Computed values

1. the gas-phase dissociative ionization e⁻ + Mo(NtBu)2F2 → Mo(NtBu)F2⁺ + NtBu + 2 e⁻: ωB97M-V//ωB97X-D3(BJ) (remark: not checked against measurements; the double hybrid and the other functionals disagree) E_th (thermochemical, 0 K) 12.27 eV
2. Al- and F-doped o-Hf₀.₅Zr₀.₅O₂ (Pca2₁), Al on 12.5% of cation sites and F on 6.25% of anion sites, zero pressure, one Hf₁₄Zr₁₄Al₄O₆₀F₄ SQS: DFT-HSE06 (remark: not checked against measurements; a more distorted form of the stress-free polar phase is lower) lattice parameter a 5.296 Å, b-axis length 4.993 Å, c-axis lattice constant 5.068 Å
3. hexagonal wurtzite ZnO containing magnesium on 50% of cation sites, arranged as whole columns along [0001], stress: 0, cell: Zn₂₄Mg₂₄O₄₈, polarization switching: homogeneous, path: via layered hexagonal: DFT-PBEsol spontaneous polarisation along c, taken as half the switched charge 80.8 μC/cm2
4. a parallel bilayer of PtSe2 on SnS2 in AbC BcA stacking, sites lettered from the bottom, anions in capitals, strained to a common lattice: rev-vdW-DF2 (remark: not checked against measurements) VBM energy with the top-side vacuum level set to zero -5.833 eV, conduction band edge E_c relative to the vacuum level on the upper side -5.414 eV
5. a 5-layer stack of WS2 in AbA CaC AbA BaB AcA stacking, sites lettered from the bottom, anions in capitals: HSE06 on r2SCAN+rVV10 geometries (remark: not checked against measurements) V_2 − V_1 (mean electrostatic potential at each layer's atoms, layers numbered from the bottom) 54.3 mV, V_3 − V_2 (mean electrostatic potential at each layer's atoms, layers numbered from the bottom) -49.3 mV, V_4 − V_3 (mean electrostatic potential at each layer's atoms, layers numbered from the bottom) -0.5 mV, V_5 − V_4 (mean electrostatic potential at each layer's atoms, layers numbered from the bottom) -54.1 mV
6. amorphous oxide of Ga and Zn in the atomic ratio 1:5, O atom (neighbours Zn at 1.82 Å (which has 3 O), Zn at 2.00 Å (4 O), Zn at 2.06 Å (4 O), Zn at 2.16 Å (4 O); 2.46 Å from the defect) at an O vacancy (charge +2; the missing O was bonded to 4 Zn; nearest metals Zn at 2.1 Å, Zn at 2.3 Å, Zn at 2.3 Å, Zn at 2.4 Å and Zn at 2.9 Å): HSE06 ΔSCF on r2SCAN geometries (remark: not checked against measurements; a learned potential made the glass; without the cell's charged background, about 0.2 eV higher per unit of positive charge) ΔBE(O 1s) relative to the O mean in the defect-free film 0.27 eV
7. surface decomposition of SiBr₃I* to SiBr₂I* + Br* on the Si termination of TaSi₂(101̄2): RPBE//rev-vdW-DF2 saddle-point energy with respect to the gaseous reactant 0.86 eV
8. Cr interstitial within a freestanding 2H-WSe₂ monolayer: r2SCAN+rVV10 (remark: the same atoms are lower as another defect; such values missed their lab check) (2+/1+) thermodynamic transition level above the valence band edge -0.24 eV, (2+/1+) thermodynamic transition level below the conduction band edge 1.94 eV, position of the +2/+1 defect transition level relative to E_vac -5.58 eV, (1+/0) thermodynamic transition level above the valence band edge 0.68 eV, (1+/0) thermodynamic transition level below the conduction band edge 1.02 eV, position of the +1/0 defect transition level relative to E_vac -4.66 eV